Compound; Case; Functional; Remark; log10 of the uptake rate ratio of Mo(110) to SiOCH at 250 °C; log10 of the uptake rate ratio of Mo(110) to SiOCH at 400 °C; log10 of the uptake rate ratio of Mo(110) to SiOCH at 550 °C
bare Mo(110) against SiOCH (modelled by methylated amorphous SiO2 with 2.8 Si-CH3 and 1.4 OH per nm²); initial uptake of MoO2Br2 with no inhibitor, P_prec = 10 Pa; transition-state theory on rev-vdW-DF2//r2SCAN+rVV10 (no better than guessing on published processes); "this method missed its lab check on sticking probabilities; first steps on ideal surfaces, not a film's selectivity; one patch of a glass that a learned potential made; the slab may have a lower form; this approach missed its lab check on selectivity; uptake on Mo(110) may be too high"; 7.4; 6.9; 6.5